Simulation summary

DFT-r2SCAN predicts that Re2Be2Si (I4/mmm) has a net magnetic moment μ of 0.00 Bohr magnetons per atom.

DFT-r2SCAN predicts that Ba6GeN3 (P63/m) has a net magnetic moment μ of 0.00 Bohr magnetons per atom.

DFT-r2SCAN predicts that AsP3 (R3) has a net magnetic moment μ of 0.00 Bohr magnetons per atom.

DFT-HSE06 gives BaLuO2Cl (Cmcm) a net magnetic moment μ of 0.00 Bohr magnetons per atom.

r²SCAN+U gives MnOsO4 (I41md) a net magnetic moment μ of 0.00 Bohr magnetons per atom.

DFT-r2SCAN predicts that calcium fluosilicate (P312) has a net magnetic moment μ of 0.00 Bohr magnetons per atom.

HSEsol gives ordered BiI0.5Br0.5 (C2/m) a net magnetic moment μ of 0.00 Bohr magnetons per atom.

DFT-r2SCAN predicts that Nb2GaB2 (P4/mbm) has a net magnetic moment μ of 0.00 Bohr magnetons per atom.

DFT-r2SCAN gives NiMnS2 (I-42d) a net magnetic moment μ of 0.75 Bohr magnetons per atom.

DFT-r2SCAN predicts that Cs2NaCuH6 (I4/mmm) has a net magnetic moment μ of 0.00 Bohr magnetons per atom.

r²SCAN+U gives KMn2F6 (Ima2) a net magnetic moment μ of 1.00 Bohr magnetons per atom.

DFT-r2SCAN gives Li2TiBO5 (P4/nmm) a net magnetic moment μ of 0.11 Bohr magnetons per atom.

DFT-PBE gives SrZrN2 (P4/nmm) a net magnetic moment μ of 0.00 Bohr magnetons per atom.

HSE06+D3 predicts that As2Se2S (P21) has a net magnetic moment μ of 0.00 Bohr magnetons per atom.

DFT-r2SCAN gives Lu4Pt7Ga6 (Im-3m) a net magnetic moment μ of 0.00 Bohr magnetons per atom.

DFT-r2SCAN gives V2RuRh (Pmmm) a net magnetic moment μ of 0.00 Bohr magnetons per atom.